With OFR2, we obtain for Pt4SSe5Te2 (P1) an electronic density of states near the Fermi level (within about 0.4 eV) of 0.292 states/eV per atom. With DFT (r2SCAN), we obtain for B2 NiMn (Pm-3m) an electronic density of states near the Fermi level (within about 0.4 eV) of 0.491 states/eV per atom, a spin polarisation near the Fermi level of -36.20 % and a highest spin moment of any atom of 3.879 μ_B. Calculations on a neutral Mn-on-Co antisite in MnCo2Al3 (P4/mmm) (24-atom cell) with DFT (LDA) yield an electronic density of states near the Fermi level (within about 0.4 eV) of 0.644 states/eV per atom, a spin polarisation near the Fermi level of -30.77 %, a net spin magnetic moment per cell of 8.099 μ_B and a highest spin moment of any atom of 1.912 μ_B. With vdW-DF-cx, we obtain for As substituting for Se in VZrS2Se2 (P-3m1) (12.5% As) an electronic density of states near the Fermi level (within about 0.4 eV) of 0.439 states/eV per atom, a spin polarisation near the Fermi level of 52.89 %, a net spin magnetic moment per cell of 3.31 μ_B and a highest spin moment of any atom of 1.107 μ_B. Calculations on a neutral vacant Sn site (site 3 of 3) in intermetallic La₂Ir₃PtSn₄ (P-4m2) (30 atoms per supercell) with DFT (r2SCAN) yield an electronic density of states near the Fermi level (within about 0.4 eV) of 0.611 states/eV per atom. With DFT (r2SCAN), we obtain for O replacing N in Hf₂GeN (P6₃/mmc) (on 1 of 8 sublattice sites) an electronic density of states near the Fermi level (within about 0.4 eV) of 0.391 states/eV per atom. With MS1, we obtain for Mo replacing Ta in intermetallic TaNbAl₂ (P4/mmm) (on 1 of 8 sublattice sites) an electronic density of states near the Fermi level (within about 0.4 eV) of 0.491 states/eV per atom. With hybrid DFT (HSE06), we obtain for a neutral O interstitial defect in magnesium iridium phosphide MgIrP (P31m) (27 atoms per supercell) an electronic density of states near the Fermi level (within about 0.4 eV) of 0.170 states/eV per atom.